* (001) monoclinic Hf30AuC15PBr29 surface in Cm: the study of adsorption in HSE06 (starting from r²SCAN's structures) HSE06 adsorption energy of H -0.54 eV
* (0001) rhombohedral SnPd4 surface in R-3m: the study of adsorption in HSE06 (starting from r²SCAN's structures) HSE06 adsorption energy of H -0.56 eV, HSE06 adsorption energy of S -0.38 eV, hydrogen adsorption energy minus sulfur adsorption energy with the HSE06 hybrid functional -0.18 eV
* ScHf3N4 in P-3m1, (10-10) surface: the study of adsorption in HSE06 (starting from r²SCAN's structures) HSE06 adsorption energy of H -1.05 eV, HSE06 adsorption energy of N -0.58 eV, hydrogen adsorption energy minus nitrogen adsorption energy with the HSE06 hybrid functional -0.47 eV
* (100) monoclinic Ga4Sc2O9 surface in C2/m: the study of adsorption in HSE06 (starting from r²SCAN's structures) (remark: at this coverage) HSE06 adsorption energy of H 1.12 eV
* Cu7Ge2 in C2/m, (11-3) surface: the study of adsorption in HSE06 (starting from r²SCAN's structures) HSE06 adsorption energy of H -0.35 eV, HSE06 adsorption energy of S -0.84 eV, hydrogen adsorption energy minus sulfur adsorption energy with the HSE06 hybrid functional 0.49 eV
* (11-20) trigonal ordered Cd0.25Zn0.75O surface in P3m1: the study of adsorption in HSE06 (starting from r²SCAN's structures) (remark: at this coverage) HSE06 adsorption energy of H -0.30 eV
* (010) monoclinic SnCuLiS3 surface in Cc, slab: large: the study of adsorption in HSE06 (starting from r²SCAN's structures) HSE06 adsorption energy of H 0.47 eV
* Pt8AsTe7 in R3m, (0001) surface: the study of adsorption in HSE06 (starting from r²SCAN's structures) HSE06 adsorption energy of H 0.00 eV